HSE06 on r2SCAN geometries predicts that an O atom (bonded to 2 Ga and 1 Zn; to 2 Ga and 2 Zn without the defect; 3.34 Å from the defect) at an O vacancy with one H 2.2 Å away (charge -1; as H on metal; the missing O was bonded to 1 In and 3 Zn; the metals nearest to the vacant site are Zn at 1.5 Å, In at 1.9 Å, Zn at 2.4 Å, Zn at 2.5 Å and Zn at 3.7 Å) in amorphous indium gallium zinc oxide with an atomic ratio of In:Ga:Zn = 2:1:2 (remark: such values missed their lab check; a learned potential made the glass; metals trap two of the electrons, and in HSE06 such forms are almost never as stable as charge +1; the sign means little, as η is near 1) has a ¹⁷O QCC (C_Q) of -3.78 MHz.
RPBE gives Zn diffusion along the fcc Rh Σ3[1-10](111) STGB (remark: the same calculation in r2SCAN missed its lab check) an Em(Zn_Rh–V_Rh) along [1-10] of 1.47 eV and an Em(Zn_Rh–V_Rh) along [11-2] of 1.47 eV.
PBEsol on r2SCAN+rVV10 geometries predicts that a vacuum-separated HfO2 (100) slab containing 6 cation planes and constructed from the non-centrosymmetric orthorhombic structure (space group Pca2_1) (polar axis c, 1×2 cell, bare, doped with 1 N for O and 1 F for O per 51 Å² cell, dopants in the second cation layer) (remark: not checked against measurements; the doped film is only metastable) has an energy of solution of N from HF and NH3, releasing H2O of 1.771 eV per N and an E_vac offset change vs. undoped film (dopant-side face − far face) of -0.38 eV.
optB88-vdW//rev-vdW-DF2 gives the reaction cyclo[CH(Si)CHCHCHCH]* → (Cp)* + Si* on Ni/Si-terminated NiSi(010) (axes b < a < c) (remark: the same calculation in rev-vdW-DF2 missed its lab check) a transition-state energy relative to the adsorbed reactant of 0.46 eV.
PBEsol on HSE06 geometries predicts that the Na–vacancy complex (Na_Zn–V_O) in wurtzite zinc oxide (space group P63mc, No. 186) (charge 0, spin 1/2, about Cs symmetry, nucleus: O with 4 Zn at 1.94 to 1.99 Å, 1.94 Å from the atom with the most spin, mean of 2 alike) (remark: this charge is never the stable one) has a ¹⁷O Fermi contact term of -19.9 MHz, an anisotropic ¹⁷O hyperfine coupling constant b (A∥ = a + 2b) of -3.83 MHz, a ¹⁷O nuclear quadrupole coupling e²Qq/h of -0.86 MHz and a net unpaired spin inside the atomic Voronoi polyhedron of 0.027 electrons.
RPBE on r2SCAN geometries gives vacancy-assisted Pd migration in W2C (ditungsten carbide) (space group P-31m, No. 162) (on W's site, paired with a vacancy of W, rich limits set by the pure elements or spontaneous vacancies, ignoring other compounds) (remark: the same calculation in r2SCAN missed its lab check; diffusion in real samples may be far faster) a diffusion activation energy at the equilibrium vacancy concentration under W-rich conditions of 4.11 eV and a diffusion activation energy at the equilibrium vacancy concentration under C-rich conditions of 4.06 eV.
ωB97M-V/C-PCM//B3LYP-D4 predicts that the aq. reaction producing NH3 + ZrF3(OH) from H2O + ZrF3(NH2) (undissociated molecules at 1 mol/L in pure water, no explicit solvent) (remark: checked against only a few measurements) has a free-energy change ΔG from reactants to products at 25 °C of -71.2 kJ mol⁻¹.
rev-vdW-DF2 gives SiHI2 adsorbed on Si-terminated tetragonal WSi2(112) precovered with 4.0 N(CH3)2 per nm² (1.24 nm² cell) (remark: this method missed its lab check on clean surfaces) a formation energy referenced to gas-phase HI, SiH4 and H2 of -1.64 eV.
HSE06 on r2SCAN geometries gives an O atom (bonded to 3 In and 1 Ga; 2.71 Å from the defect) at an O vacancy with one H 2.7 Å away (charge -1; as H on metal; the missing O was bonded to 4 In; the metals nearest to the vacant site are In at 1.9 Å, In at 2.3 Å, In at 2.6 Å, In at 2.7 Å and In at 2.8 Å) in amorphous indium gallium zinc oxide with an atomic ratio of In:Ga:Zn = 3:1:1 (remark: such values missed their lab check; a learned potential made the glass; it may ionize in a larger cell; metals trap two of the electrons, and in HSE06 such forms are almost never as stable as charge +1) a ¹⁷O QCC (C_Q) of -3.11 MHz.
BEEF-vdW on rescaled rev-vdW-DF2 geometries predicts that the Si-terminated C49-TiSi2(021) surface with one Si atom 0.3 Å below it replaced by Rh (axes a < c < b) (remark: the same calculation in rev-vdW-DF2 missed its lab check on pure metals; the real surface would probably be partly covered by its own adatoms) has an energy to replace one silicon atom with rhodium using the elemental solids as reservoirs of -0.29 eV and an E_seg (vs. equivalent site 5.1 Å deep, negative when this site is preferred) of -0.33 eV.
HSE06//r2SCAN+rVV10 predicts that one Cr adatom on Si(111):F (one F on each surface Si) (remark: the same calculation in r2SCAN+rVV10 missed its lab check on barriers; the program warned about an electronic state; an idealized termination) has a minimum activation energy for surface diffusion by hopping of 0.112 eV.
HSE06 gives a Ge vacancy near the SiO2/Si0.75Ge0.25(110) interface (Si0.75Ge0.25 strained to Si) (2.9 Å into the Si0.75Ge0.25 from interface 1, at a site bonded to 1 Ge + 3 Si) (remark: one site in one model) a net spin magnetic moment in charge state -2 of 0.00 μB and a shortest distance between neighboring atoms across the vacancy, Si-Ge, charge state -2 of 2.60 angstrom.
HSE06 predicts that the C–F complex (C_Si–F_C) in 4H-silicon carbide (4H polytype, charge +2, spin 1/2, on the hexagonal site of Si and the quasi-cubic site of C, about Cs symmetry, nucleus: C with 1 C at 1.56 Å and 3 Si at 1.92 to 1.94 Å, 1.56 Å from the atom with the most spin, mean of 2 alike) has an isotropic HFCC for ¹³C of -22.0 MHz, a dipolar part of the ¹³C hyperfine interaction, (A∥ − A_iso)/2 of 1.81 MHz, a net unpaired spin inside the atomic Voronoi polyhedron of 0.016 electrons, a s contribution to the site's PAW-sphere spin magnetisation of -0.004 electrons and a p-projected spin magnetization within the atom's PAW sphere of -0.007 electrons.
rev-vdW-DF2 predicts that CH3OH* → CH2OH* + H* on Ru(0001) precovered with 5.9 C2H5/nm² (1.02 nm² cell) (remark: not checked against measurements) has a reaction energy relative to isolated adsorbed species, without coadsorbate interactions of 0.21 eV.
optB88-vdW//rev-vdW-DF2 predicts that HCHO* → CH2* + O* on Ir(111) with 2.5 nm⁻² of preadsorbed N,N'-dimethylacetamidinate (1.61 nm² cell, Me-amd: N,N'-dimethylacetamidinate) (remark: not checked against measurements) has a reaction energy relative to isolated adsorbed species, without coadsorbate interactions of 0.00 eV.
RPBE//r2SCAN+rVV10 predicts that the removal of one surface atom as ZrCl4(g) on initially bare ZrN(100), after replacing 2.4 N per nm² by 3 Cl each (0.84 nm² cell) (remark: not checked against measurements; an upper bound) has a ΔE_removal at the most favorable site found, with any ligands drawn from the surface of 2.95 eV.
HSE06-D3(BJ)//r2SCAN+rVV10 with a ωB97M-V cluster correction gives the etch step (*O)3Si(OH) + HCl(g) → (*O)3SiCl + H2O(g) (HCl replacing OH) on non-crystalline SiO2 with free OH at an areal density of 1.4 nm⁻² (at the Si that starts bonded to O at 1.62, O at 1.64, O at 1.64 and O at 1.66 Å, whose 1.62 Å bond breaks, 1.45 nm² cell) (remark: not checked against measurements; one patch of a glass that a learned potential made; one site of one small amorphous model; the surface is metastable, as it has a lower form) an adsorption energy of the pre-reaction complex (negative if exothermic) of -0.42 eV.
ωB97X-D3(BJ) predicts that the transition state for the gas-phase protolysis reaction W(OH)2F4 + H2O → W(OH)3F3 + HF (singlet path) has a modulus of the imaginary frequency ω‡ of 423 cm⁻¹ and a Hirshfeld partial charge summed over the first reactant's atoms of -0.08 e.
r2SCAN with half a core hole predicts that an O atom (neighbours Zn at 1.91 Å (which has 4 O), In at 2.09 Å (6 O), In at 2.18 Å (6 O), In at 2.64 Å (5 O)) in amorphous indium-zinc oxide (2:1 In:Zn) (defect-free, quenched sample 6, 1 eV broadening, energy scale calibrated to ZnO's measured peak) (remark: not checked against measurements; a learned potential made the glass) has an O K-edge XANES peak height (absolute cross section, peak 1 of 2) of 1.08 Mb and a cross section at the 2nd of 2 maxima in the O K-edge NEXAFS of 0.78 Mb.
DD-r2SCAN gives Ta incorporated on the Hf sublattice in ordered Hf0.5Zr0.5O2 (space group Pc, No. 7) (net spin 2 μB at charge -1 and 1 μB at charge -2) (remark: one charge is never the lowest (negative U); from an extrapolated curve; such values missed their lab check) a relaxation energy in charge state -2, from the equilibrium geometry of charge state -1 of 1.57 eV and a mean number of phonons emitted (Huang–Rhys factor) on relaxing in charge state -2 from the charge -1 geometry of 60.
r2SCAN on r2SCAN+rVV10 geometries gives one H2 molecule in CaMgSi2O6 (amorphous) (at one cell's bottleneck, in a ring of 1 Mg, 4 Si and 5 O atoms, centred 1.88 Å from the nearest atom of the undisturbed glass, closest contact H to Mg 1.98 Å) (remark: not checked against measurements; a learned potential made the glass; bonds of the glass change; a lower path may be missing) a percolation barrier for permeation through the glass, measured from the free gas of 1.07 eV and a migration energy Em (deepest site to the peak of the lowest-barrier path across the glass) of 0.95 eV.
r2SCAN-D4/SMD//B3LYP-D4 predicts that the aqueous cleavage of the Si-N bond of Si(NH2)2(OH)-NHSiH3 (a cluster model of silicon nitride) by HF with acetic acid (3 further explicit waters, etchant at 1 mol/L, its parts already together, associative path) (remark: this method missed its lab check) has a Gibbs free energy change from the separated reactants to the fourth intermediate (an adduct) at 25 °C of -77.4 kJ mol⁻¹, a free energy of TS5 (2 H transfers) relative to isolated reactants at 25 °C of -63.1 kJ mol⁻¹, a relative Gibbs energy of intermediate 5 (adduct, 25 °C, separated reactants = 0) of -94.2 kJ mol⁻¹, a TS6 Gibbs energy vs. free reactants (Si-N bond rupture, 25 °C) of -81.4 kJ mol⁻¹ and a G_rel of the product complex (25 °C, reference: infinitely separated reactants) of -118.2 kJ mol⁻¹.
r2SCAN gives GeTe (germanium telluride) (space group R3m, No. 160) (polar rhombohedral structure, in compression along [2-1-10], other stresses relaxed) a small-strain Young's modulus of 65 GPa.
r2SCAN+rVV10 with HSE06 band edges gives Nb incorporated on the Al sublattice in ordered AlSb0.5As0.5 (space group P-4m2, No. 115) (an ordered alloy) a ZPL position for electron capture by a center of charge +1 of 0.90 eV, a reorganization energy for electron capture by the q = +1 defect of 0.11 eV, an average phonon energy for electron capture in charge state +1 of 33 meV, a HR factor S, lower limit (e⁻ capture, charge state +1) of 3.4, a classical electron capture barrier for charge state +1 of 1.37 eV and a PL FWHM (300 K, electron capture, initial charge +1) of 0.19 eV.